DD-PBE0 on HSE06 geometries predicts that tungsten on the gallium site in zinc blende gallium arsenide (space group F-43m, cubic) (charge 0, spin 1/2, about D2d symmetry, nucleus: Ga with 4 As at 2.45 to 2.47 Å, 4.02 Å from the atom with the most spin, mean of 4 alike) (remark: the ground state is unsure) has a net unpaired spin inside the atomic Voronoi polyhedron of 0.024 electrons. r2SCAN on r2SCAN+rVV10 geometries predicts that a B atom (in B2H6; bonded to 3 H, and to O of the surface) of reacted B2H6 (rearranged) on fluorinated (001)-oriented m-HfO<sub>2</sub> slab with 7.6 bridge-bonded F atoms per nm² (coverage 0.95 × 10¹⁴ cm⁻²) (remark: one of several forms of this termination; the surface is metastable, as it has a lower form; other products may be lower) has a Bader effective charge of boron in the ground state of 1.94 e, a Bader charge of B with the core hole (hole charge included) of 0.49 e and a gain in QTAIM electron population of the adsorbate due to the core hole (exaggerates the charge transfer) of 0.41. ωB97X-D3(BJ) predicts that the reactant complex of the gas-phase protolysis WH2Cp2 + CH3C(O)OH → WH2(CH3C(O)O)Cp + CpH (2S+1 = 1) has a S − S(separated reactants) at 298 K and 1 bar of -155.3 J/(mol K) and a Hirshfeld fragment charge (first reactant) of 0.06 e. r2SCAN+rVV10 predicts that a shorted capacitor of tetragonal (P4mm) BaTiO3 (001) on SrO-ended SrRuO3(001) and under TiN(001) (17 cation planes thick, ending in TiO2, cubic perovskite SrRuO3 and rock-salt TiN strained to fit the film, abrupt single-domain model, polarized away from the top interface, planes counted from the interface that the polarization points away from) (remark: not checked against measurements; the top electrode is strained by up to 6.1%) has a local cation–anion polar displacement normal to the interface at cation plane 13 of 0.14 angstrom, a local cation–anion polar displacement normal to the interface at cation plane 14 of 0.13 angstrom, a local cation–anion polar displacement normal to the interface at cation plane 15 of 0.14 angstrom, a local cation–anion polar displacement normal to the interface at cation plane 16 of 0.13 angstrom and a local cation–anion polar displacement normal to the interface at cation plane 17 of 0.10 angstrom. r2SCAN meta-GGA predicts that the magnesium oxide(210) surface (space group Fm-3m, cubic) (15.9 Å thick slab, stepped cleavage, 4.20 × 9.38 Å surface cell, O atom 0.92 Å below the topmost atom) has a q<sub>Bader</sub> of -1.67 e and a minimum O-Mg distance of 1.986 angstrom. G0W0@ωB97X-D3(BJ)//ωB97X-D3(BJ) predicts that gaseous SnH3I (name: trihydridoiodotin) has an ionization energy of occupied level 1, counted from the highest, degenerate levels grouped of 9.8 eV. r2SCAN+rVV10 on rescaled r2SCAN geometries predicts that I trapped at a vacancy of Ti in Ti2N (space group P42/mnm) (I next to 8 Ti and 2 N, host N displaced off the lattice sites, including the vacancy's formation, I taken from HI with release of H2, removed Ti referred to the pure element) (remark: not checked against measurements) has an E<sub>sol</sub> (no ZPE) of 5.09 eV and a solution energy E<sub>sol</sub> with r²SCAN ZPE of 5.11 eV. PBEsol ΔSCF on r2SCAN+rVV10 geometries gives a C atom (bonded to 3 H and O) of intact adsorbed MeOH on chlorinated rutile TiO2(110), with 2.6 terminal Cl and 2.6 bridging Cl per nm² (coverage 0.87 × 10¹⁴ cm⁻²) (remark: its lab check passed, but had no case like this) a C 1s binding energy (referenced to the vacuum level of the adsorbate-free surface, calibrated to one measured line) of 292.41 eV.